First-principles data

According to r2SCAN+rVV10, La4Ga2O (I4/mmm) has a D_calc of 6.15 g cm⁻³, an energy relative to the most stable decomposition products of 77 meV per atom, an E_coh of 4.93 eV atom⁻¹ and a DOS at the Fermi level of 0.63 per eV per atom.

At the GGA-PBEsol level, YbAgGe (P-62m) shows a D_calc of 9.84 g cm⁻³, an energy relative to the most stable decomposition products of -42 meV per atom and a DOS at the Fermi level of 1.17 per eV per atom. In the lab, it shows a density of 9.801 g/cm³ (ZrNiAl type, single crystal, 298 K, from room-temperature lattice constants).

According to r²SCAN, Th2Ge (I4/mcm) has a D_calc of 10.62 g cm⁻³, an energy relative to the most stable decomposition products of -12 meV per atom, an E_coh of 5.89 eV atom⁻¹ and a DOS at the Fermi level of 0.60 per eV per atom.

According to r2SCAN+rVV10, NdTe (Fm-3m) has a D_calc of 7.09 g cm⁻³ and a DOS at the Fermi level of 0.554 per eV per atom. When it is measured, the density is 7.4 g/cm³ (cubic, theoretical density).

According to r2SCAN+rVV10, InGe6Te8 (R-3) has a D_calc of 5.71 g cm⁻³, an energy relative to the most stable decomposition products of 107 meV per atom, an E_coh of 3.16 eV atom⁻¹ and a DOS at the Fermi level of 0.50 per eV per atom.

At the r²SCAN level, Hf2Ti3C4 (C2/m) shows a D_calc of 8.17 g cm⁻³, an energy relative to the most stable decomposition products of 23 meV per atom, an E_coh of 7.34 eV atom⁻¹ and a DOS at the Fermi level of 0.33 per eV per atom.

At the r²SCAN level, Dy4Zr3SnO14 (R-3m) shows a D_calc of 7.34 g cm⁻³ and an energy relative to the most stable decomposition products of 45 meV per atom.

According to r²SCAN, BaAgIn2Sn (I4mm) has a D_calc of 6.92 g cm⁻³, an energy relative to the most stable decomposition products of -26 meV per atom, an E_coh of 3.09 eV atom⁻¹ and a DOS at the Fermi level of 0.23 per eV per atom.

At the r²SCAN level, Sr2Cu3 (Cmcm) shows a D_calc of 4.92 g cm⁻³, an energy relative to the most stable decomposition products of 41 meV per atom, an E_coh of 3.08 eV atom⁻¹ and a DOS at the Fermi level of 0.47 per eV per atom.

At the optB86b-vdW level, monoclinic SiAs (C2/m) shows a D_calc of 3.76 g cm⁻³ and an energy relative to the most stable decomposition products of -25 meV per atom. Experimentally, SiAs (C2/m) has a density of 3.76 g/cm³.

According to HSEsol, Cu8Be15Ga8AlTe32 (P-4) has a D_calc of 5.60 g cm⁻³ and an energy relative to the most stable decomposition products of 38 meV per atom.

According to r²SCAN, Bi7V24AsO72 (C2) has a D_calc of 4.08 g cm⁻³, an energy relative to the most stable decomposition products of 53 meV per atom and an E_coh of 5.48 eV atom⁻¹.

At the r²SCAN level, Ti5C4O (R-3m) shows a D_calc of 4.99 g cm⁻³, an energy relative to the most stable decomposition products of 38 meV per atom, an E_coh of 7.04 eV atom⁻¹ and a DOS at the Fermi level of 0.42 per eV per atom.

At the PBE0 level, Li24RuNb7O32 (R3m) shows a D_calc of 4.04 g cm⁻³ and an energy relative to the most stable decomposition products of 2 meV per atom.

At the GGA-PBEsol level, Ta4CN (C2/m) shows a D_calc of 15.49 g cm⁻³, an energy relative to the most stable decomposition products of 48 meV per atom and a DOS at the Fermi level of 0.38 per eV per atom.

At the r²SCAN level, Fe31RhPd32 (I4/mmm) shows a D_calc of 9.89 g cm⁻³, an energy relative to the most stable decomposition products of 18 meV per atom, an E_coh of 4.51 eV atom⁻¹ and a DOS at the Fermi level of 0.63 per eV per atom.